Simulation summary

PBEsol ΔSCF on r²SCAN+rVV10 geometries run on hydroxylated wurtzite ZnO(0001), with 5.6 bridging OH per nm², surface Zn atom (bonded to 4 O; 1.3 Å below the adsorbate-free surface's top heavy atom; one of 2 alike) beside the adsorbed product of the step OH* + H2S → SH* + H2O, coverage 0.92 per nm² (remark: its lab check passed, but had no case like this; the slab has an unscreened polarization field; the slab's own field lowers the top's lines by roughly 0.2 eV against the substrate's; its calibration, in a metal, may not carry over; the product may have lower forms) finished: binding energy Eb of the zinc 2p3/2 level with respect to the vacuum level of the surface without adsorbates (calibrated to one measured line) = 1024.63 eV